PBEsol run on beta-trisilicon tetranitride (space group P63/m, hexagonal), H interstitial defect (H_i), in the lowest form on its migration path (remark: not checked against measurements) finished: relaxation volume (charge state +1, electron reservoir at the VBM) = 2.0 Å^3, relaxation volume at charge +1, Fermi level at the bottom of the conduction band = 4.1 Å^3
DD-r2SCAN run on quartz (silicon(IV) oxide) (space group P3221, trigonal), As on the O site (AsO), in its lowest form at each charge (remark: not checked against measurements) finished: relaxation volume (charge state -1, electron reservoir at the VBM) = 39.6 Å^3, relaxation volume at charge -1, Fermi level at the bottom of the conduction band = 18.9 Å^3, change in formation energy per unit tensile biaxial strain in the (001) plane for charge state -1 with the Fermi level at the valence band maximum = -177 meV/%, strain derivative of the defect formation energy for uniaxial stress along [100] (tensile strain positive), charge state -1, EF at the VBM, minimum over defect orientations = -108 meV/%, strain coefficient of the formation energy (tension positive) for uniaxial loading along [100] with free lateral relaxation, most positive over orientations, charge -1, Fermi level at EV = -56 meV/%
RPBE run on rock-salt titanium(IV) carbide, N interstitial defect (N_i), in the lowest form on its migration path (remark: a rival form or path lies close; not checked against measurements) finished: Ω_rel = 7.0 Å^3
r2SCAN run on B2 RuAl (space group Pm-3m), Mn on Al's site (remark: not checked against measurements) finished: Ω_rel = -0.2 Å^3, m_loc (solute) = 3.0 μ_B, defect-induced magnetic moment change ΔM = 1.9 μ_B, slope of the defect formation energy versus biaxial strain in the (001) plane (tensile positive) = 4 meV/%, strain derivative of the defect formation energy under uniaxial tension along [100] = 1 meV/%
r2SCAN run on elemental ruthenium (space group P63/mmc, hexagonal), W substitutional (WRu) finished: relaxation volume V_rel calculated with a supercell of 216 lattice sites = 2.4 Å^3, shortest defect–Ru distance = 2.66 Å, Q_Bader(W), defect atom = 0.91 e
RPBE run on B2 nickel monoaluminide (space group Pm-3m, cubic), P on the Al site (PAl) (remark: not checked against measurements) finished: Ω_rel = -2.0 Å^3, slope of the defect formation energy versus biaxial strain in the (001) plane (tensile positive) = 13 meV/%, strain derivative of the defect formation energy under uniaxial tension along [100] = 4 meV/%
PBEsol run on body-centered cubic molybdenum, In substitutional (InMo) (remark: this method missed its lab check) finished: Ω_rel = 3.7 Å^3, slope of the defect formation energy versus biaxial strain in the (110) plane (tensile positive) = -71 meV/%, strain derivative of the defect formation energy under uniaxial tension along [100] = -31 meV/%
DD-r2SCAN run on 4H-carborundum (space group P63mc, hexagonal), Cr on the Si site (CrSi), in its lowest form at each charge (remark: not checked against measurements) finished: relaxation volume (charge state +1, electron reservoir at the VBM) = 1.2 Å^3, relaxation volume at charge +1, Fermi level at the bottom of the conduction band = 1.7 Å^3, change in formation energy per unit tensile biaxial strain in the (001) plane for charge state +1 with the Fermi level at the valence band maximum = -69 meV/%, strain derivative of the defect formation energy for uniaxial stress along [100] (tensile strain positive), charge state +1, EF at the VBM, minimum over defect orientations = -31 meV/%, strain coefficient of the formation energy (tension positive) for uniaxial loading along [100] with free lateral relaxation, most positive over orientations, charge +1, Fermi level at EV = -20 meV/%
PBEsol run on wurtzite zinc monoxide, Mn interstitial defect (Mn_i), in the lowest form on its migration path (remark: a rival form or path lies close; not checked against measurements) finished: relaxation volume (charge state +2, electron reservoir at the VBM) = 18.1 Å^3, relaxation volume at charge +2, Fermi level at the bottom of the conduction band = 21.2 Å^3
HSE06 run on monoclinic zirconium(IV) oxide, Ag interstitial defect (Ag_i), in the lowest form on its migration path (remark: a rival form or path lies close; not checked against measurements) finished: relaxation volume (charge state +1, electron reservoir at the VBM) = 11.2 Å^3, relaxation volume at charge +1, Fermi level at the bottom of the conduction band = 10.6 Å^3
PBEsol run on L12 scandium trialuminide, Nb on the Sc site (NbSc) (remark: not checked against measurements) finished: Ω_rel = -6.5 Å^3, slope of the defect formation energy versus biaxial strain in the (001) plane (tensile positive) = 58 meV/%, strain derivative of the defect formation energy under uniaxial tension along [100] = 24 meV/%
r2SCAN run on niobium disilicide (space group P6222, hexagonal), Si-on-Nb antisite defect (SiNb) finished: relaxation volume V_rel calculated with a supercell of 162 lattice sites = 0.7 Å^3, QTAIM charge of the Si antisite atom = -0.14 e
DD-r2SCAN run on ordered Hf0.5Zr0.5O2 (space group Pc, monoclinic), vacancy–vacancy complex (VO–VZr), an ordered alloy, in its lowest form at each charge (remark: not checked against measurements) finished: relaxation volume (charge state -3, electron reservoir at the VBM) = 6.5 Å^3, relaxation volume at charge -3, Fermi level at the bottom of the conduction band = 0.0 Å^3
PBEsol run on NiSi2 (space group Fm-3m), Re on Ni's site (remark: not checked against measurements) finished: Ω_rel = 4.8 Å^3, slope of the defect formation energy versus biaxial strain in the (001) plane (tensile positive) = -28 meV/%, strain derivative of the defect formation energy under uniaxial tension along [100] = -8 meV/%
HSE06 run on sinoite (disilicon dinitride oxide), F–H complex (F_O–H_i), in its lowest form at each charge (remark: not checked against measurements) finished: relaxation volume (charge state -2, electron reservoir at the VBM) = 2.6 Å^3, relaxation volume at charge -2, Fermi level at the bottom of the conduction band = -15.9 Å^3, change in formation energy per unit tensile biaxial strain in the (001) plane for charge state -2 with the Fermi level at the valence band maximum = 19 meV/%, dE^f/dε under [100] uniaxial tension, charge state -2, EF = EV = 4 meV/%
HSE06 run on rutile SnO2 (space group P42/mnm), interstitial Co, in the lowest form on its migration path (remark: not checked against measurements) finished: relaxation volume (charge state +2, electron reservoir at the VBM) = 8.9 Å^3, relaxation volume at charge +2, Fermi level at the bottom of the conduction band = 26.6 Å^3
r2SCAN run on IrAl (space group Pm-3m, cubic), migration of the F interstitial, at the highest saddle for diffusion in three dimensions, F next to 3 Al and 2 Ir (remark: the real crystal is probably full of vacancies, unlike this ideal one; rough, from a coarse k-mesh) finished: Ω_rel = 14.9 Å^3
r2SCAN run on cubic diindium trioxide, N–H complex (N_O–H_i), in its lowest form at each charge (remark: not checked against measurements) finished: Ω_rel at q = 0 = 3.5 Å^3, lowest (most negative or least positive) strain derivative of the formation energy among defect orientations, (001) biaxial tension, q = 0 = -51 meV/%, max. slope of formation energy vs. (001) biaxial tensile strain across orientational variants of the defect, charge 0 = -19 meV/%, strain derivative of the defect formation energy for uniaxial stress along [110] (tensile strain positive), charge state 0, minimum over defect orientations = -20 meV/%, maximum ∂E_form/∂ε over orientations, uniaxial tension along [110] with lateral relaxation, charge state 0 = 0 meV/%
r2SCAN run on HfAl (space group Cmcm), off-center Cl on Al's site finished: relaxation volume V_rel calculated with a supercell of 192 lattice sites = 3.1 Å^3, shortest defect–Hf distance = 2.41 Å, Cl defect-atom offset from the site center, Δr = 0.79 Å
HSE06 run on HfO2 (space group Pca21), Al on Hf's site next to N on O's site, in its lowest form at each charge (remark: not checked against measurements) finished: relaxation volume (charge state +1, electron reservoir at the VBM) = 1.5 Å^3, relaxation volume at charge +1, Fermi level at the bottom of the conduction band = 2.9 Å^3
r2SCAN (VASP) run on aluminium (space group Fm-3m, cubic), substitutional Ca solute on the Al site at a coherent (111) twin boundary finished: defect relaxation volume away from the fault, in the bulk-like region = 17.4 Å^3
r2SCAN run on alpha-aluminum(III) oxide (space group R-3c, rhombohedral), Cu on the Al site (CuAl), in its lowest form at each charge (remark: not checked against measurements) finished: Ω_rel at q = 0 = 2.4 Å^3
HSE06 run on zinc-blende indium monophosphide, N–vacancy complex (NP–VP), in the lowest form on its migration path (remark: a rival form or path lies close; the same calculation in r2SCAN missed its lab check) finished: relaxation volume (charge state +1, electron reservoir at the VBM) = -31.9 Å^3, relaxation volume at charge +1, Fermi level at the bottom of the conduction band = -17.7 Å^3
r2SCAN (VASP) run on germanium (space group Fd-3m, cubic), substitutional Bi on the Ge site at the (111) extrinsic stacking fault, charge 0, with its carrier, as in a heavily doped crystal finished: defect relaxation volume away from the fault, in the bulk-like region = 22.1 Å^3
r2SCAN run on zinc-blende Si0.5Ge0.5 (space group F-43m, cubic), B–H complex (B_Ge–H_i), an ordered alloy, in its lowest form at each charge (remark: the pair may not be bound; not checked against measurements) finished: relaxation volume (charge state -2, electron reservoir at the VBM) = -19.4 Å^3, relaxation volume at charge -2, Fermi level at the bottom of the conduction band = -13.8 Å^3, lowest (most negative or least positive) strain derivative of the formation energy among defect orientations, (001) biaxial tension, charge state -2, Fermi level at the valence band maximum = 122 meV/%, maximum dE_f/dε over defect orientations for biaxial tensile strain in the (001) plane, q = -2, EF at the VBM = 138 meV/%, strain derivative of the defect formation energy for uniaxial stress along [110] (tensile strain positive), charge state -2, EF at the VBM, minimum over defect orientations = 58 meV/%, strain coefficient of the formation energy (tension positive) for uniaxial loading along [110] with free lateral relaxation, most positive over orientations, charge -2, Fermi level at EV = 68 meV/%
r2SCAN run on rutile germanium(IV) oxide, F–vacancy complex (FO–VO), in its lowest form at each charge (remark: not checked against measurements) finished: Ω_rel at q = 0 = 9.4 Å^3
r2SCAN run on wurtzite aluminium nitride (space group P63mc, hexagonal), Mg–vacancy complex (MgAl–VN), in its lowest form at each charge (remark: not checked against measurements) finished: relaxation volume (charge state +2, electron reservoir at the VBM) = 11.4 Å^3, relaxation volume at charge +2, Fermi level at the bottom of the conduction band = 24.9 Å^3, change in formation energy per unit tensile biaxial strain in the (001) plane for charge state +2 with the Fermi level at the valence band maximum = -81 meV/%, strain derivative of the defect formation energy for uniaxial stress along [100] (tensile strain positive), charge state +2, EF at the VBM, minimum over defect orientations = -46 meV/%, strain coefficient of the formation energy (tension positive) for uniaxial loading along [100] with free lateral relaxation, most positive over orientations, charge +2, Fermi level at EV = -21 meV/%
r2SCAN run on cobalt monosilicide (space group P213, cubic), Ir on the Si site (IrSi) (remark: it's magnetic in only some functionals) finished: relaxation volume V_rel calculated with a supercell of 216 lattice sites = 8.2 Å^3, shortest defect–Co distance = 2.50 Å, Q_Bader(Ir), defect atom = -0.94 e, on-site magnetic moment of the Ir point defect, component along the net moment of the supercell = 0.14 μ_B
PBEsol run on hcp cobalt metal (space group P63/mmc, hexagonal), C interstitial defect (C_i), in the lowest form on its migration path (remark: the same calculation in RPBE missed its lab check) finished: Ω_rel = 6.0 Å^3
r2SCAN run on trinickel silicide (space group Pm-3m, cubic), Ni vacancy (VNi) finished: relaxation volume V_rel calculated with a supercell of 128 lattice sites = -3.3 Å^3
RPBE run on columbium (space group Im-3m, cubic), Ag substitutional (AgNb) (remark: the same calculation in PBEsol missed its lab check) finished: Ω_rel = -0.4 Å^3, slope of the defect formation energy versus biaxial strain in the (110) plane (tensile positive) = 2 meV/%, strain derivative of the defect formation energy under uniaxial tension along [100] = 1 meV/%
r2SCAN (VASP) run on gallium monoarsenide (space group F-43m, cubic), substitutional Tl on the Ga site at the (111) intrinsic stacking fault, charge 0 finished: defect relaxation volume away from the fault, in the bulk-like region = 13.1 Å^3